Within r²SCAN + T-matrix and Boltzmann transport, Fe on C's site in C in Fd-3m (charge +1, 1 unpaired electron, no free-carrier scattering) (remark: this method missed its lab check on dopants that give free carriers; leaves out scattering by the defect's spin or reorientation) is found to have a κph (T = 300 K, n_def = 1 × 10¹⁷ cm⁻³) of 2320 W/m-K, a lattice component of the thermal conductivity at 300 K with 1 × 10¹⁸ defects per cm³ of 2180 W/m-K, a phononic thermal conductivity at 300 K with 1 × 10¹⁹ defects per cubic centimetre of 1570 W/m-K, a 300 K lattice thermal conductivity at a defect density of 1E20 cm-3 of 608 W/m-K and a lattice thermal conductivity at 300 K for a defect concentration of 1 × 10²¹ cm⁻³ of 180 W/m-K. Within HSE06 on r²SCAN geometries, a Ga atom (bonded to 4 O; 3.07 Å from the defect) at an O vacancy (charge +2; the missing O was bonded to 2 Ga and 1 Zn; nearest metals Zn at 1.7 Å, Ga at 2.2 Å, Ga at 2.6 Å, Ga at 3.1 Å and Zn at 3.1 Å) in gallium zinc oxide (amorphous, 2 Ga per 1 Zn) (remark: such values missed their lab check; a learned potential made the glass; includes a lasting rearrangement of the glass) is found to have a ⁷¹Ga QCC (C_Q) of -12.3 MHz.